Calculated properties

- AgPN2 (I-42d), temperature: 300: PET-OMAD, anharmonic (SCPH), on a structure that the potential relaxed and DFT didn't MLIP-based SCPH lowest static phonon frequency of the superlattice at room temperature 67 cm^-1, lowest cell-doubling ω_static (SCPH, 300 K, MLIP) 74 cm^-1, static frequency of the lowest Γ-point optical phonon, if polar, at room temperature from SCPH with a machine-learned potential 91 cm^-1, anharmonicity score σ^A with quantum zero-point fluctuations at room temperature from SCPH using an MLIP 0.20, MLIP-based SCPH lattice vibrational free energy at room temperature 55.7 meV atom⁻¹, SCPH stabilisation temperature with a machine-learned force field 0.0 K
- Li2PbGeS4 (I-42m), temperature: 300: PET-MAD, anharmonic (SCPH), on a structure that the potential relaxed and DFT didn't MLIP-based SCPH lowest static phonon frequency of the superlattice at room temperature 22 cm^-1, lowest cell-doubling ω_static (SCPH, 300 K, MLIP) 24 cm^-1, static frequency of the lowest Γ-point optical phonon, if polar, at room temperature from SCPH with a machine-learned potential 35 cm^-1, anharmonicity score σ^A with quantum zero-point fluctuations at room temperature from SCPH using an MLIP 0.28, MLIP-based SCPH lattice vibrational free energy at room temperature -11.0 meV atom⁻¹, SCPH stabilisation temperature with a machine-learned force field 0.0 K